Calculated properties

formula; system; method; ⁶⁹Ga nuclear quadrupole coupling eQV_zz/h [MHz]; spin-up minus spin-down electron count in the atom's Voronoi cell [electrons]
gallium nitride GaN; (N_i + N_i) complex, charge +1, spin 1/2, about C1 symmetry, nucleus: Ga with 4 N at 1.91 to 1.96 Å, 2.45 Å from the atom with the most spin; PBEsol on HSE06 geometries; 20.7; 0.011